At the HSE06-D3(BJ)//r²SCAN+rVV10 level, the reaction AlCl2* + F* + SiCl4(g) → AlCl3* + SiFCl3(g) at a top Al atom (originally bonded to 2 O and 2 F) on a-Al2O3 with an areal fluorine density of 7.2×10¹⁴ cm⁻² (1.11 nm² cell) (remark: not checked against measurements; a state may be metastable; one patch of a glass that a learned potential made; the surface is metastable, as it has a lower form) shows a reaction energy of ligand uptake of 0.68 eV.

According to rev-vdW-DF2//r²SCAN+rVV10, the reaction Zr* + pyridine(g) → Zr(py)* (py = pyridine) at a top Zr atom (originally bonded to 6 F) on (-111) surface of β-ZrF4 (1.80 nm² cell) (remark: not checked against measurements; a state may be metastable) has a reaction energy of ligand uptake of -1.12 eV.